Computed values

r²SCAN gives NaNbSeS (space group P63mc) a highest lattice vibrational frequency of 390 1/cm, a DOS-weighted average phonon frequency ωav of 213 1/cm, a Debye characteristic temperature from the first moment of the phonon spectrum of 408 K, a maximum phonon gap width Δω_max of 12 1/cm, an energy of zero-point lattice vibrations of 39.5 meV atom⁻¹ and a constant-volume specific heat capacity at 298 K of 0.399 kJ/(kg K).
r²SCAN+rVV10 predicts that C6H6ClO2PSn (space group P-1) has a highest lattice vibrational frequency of 3176 1/cm.
r²SCAN predicts that GeNb2O6 (space group Cc) has a highest lattice vibrational frequency of 935 1/cm, an ωLO,max at Γ of 925 1/cm, a DOS-weighted average phonon frequency ωav of 357 1/cm, a Debye characteristic temperature from the first moment of the phonon spectrum of 684 K, a maximum phonon gap width Δω_max of 0 1/cm and an energy of zero-point lattice vibrations of 66.3 meV atom⁻¹.
r²SCAN+U gives CoTi4(PO4)6 (space group R-3) a highest lattice vibrational frequency of 1290 1/cm, an ωLO,max at Γ of 1285 1/cm, a DOS-weighted average phonon frequency ωav of 503 1/cm, a Debye characteristic temperature from the first moment of the phonon spectrum of 965 K, a maximum phonon gap width Δω_max of 244 1/cm and an energy of zero-point lattice vibrations of 93.6 meV atom⁻¹.
r²SCAN+rVV10 predicts that Rb2TeSe4 (space group C2/m) has a highest lattice vibrational frequency of 257 1/cm, a DOS-weighted average phonon frequency ωav of 103 1/cm, a Debye characteristic temperature from the first moment of the phonon spectrum of 198 K, a maximum phonon gap width Δω_max of 87 1/cm, an energy of zero-point lattice vibrations of 19.2 meV atom⁻¹ and a constant-volume specific heat capacity at 298 K of 0.277 kJ/(kg K).
r²SCAN gives Bi3NF6 (space group Pbcm) a highest lattice vibrational frequency of 651 1/cm, a DOS-weighted average phonon frequency ωav of 215 1/cm, a Debye characteristic temperature from the first moment of the phonon spectrum of 413 K, a maximum phonon gap width Δω_max of 18 1/cm, an energy of zero-point lattice vibrations of 40.1 meV atom⁻¹ and a constant-volume specific heat capacity at 298 K of 0.294 kJ/(kg K).
r²SCAN predicts that Hf2SnC MAX phase has a highest lattice vibrational frequency of 606 1/cm, a DOS-weighted average phonon frequency ωav of 241 1/cm, a Debye characteristic temperature from the first moment of the phonon spectrum of 462 K, a maximum phonon gap width Δω_max of 305 1/cm, an energy of zero-point lattice vibrations of 44.8 meV atom⁻¹ and a constant-volume specific heat capacity at 298 K of 0.176 kJ/(kg K).
r²SCAN predicts that ZnGaAlO4 (space group Imma) has a highest lattice vibrational frequency of 759 1/cm, an ωLO,max at Γ of 759 1/cm, a DOS-weighted average phonon frequency ωav of 411 1/cm, a Debye characteristic temperature from the first moment of the phonon spectrum of 788 K, a maximum phonon gap width Δω_max of 0 1/cm and an energy of zero-point lattice vibrations of 76.4 meV atom⁻¹.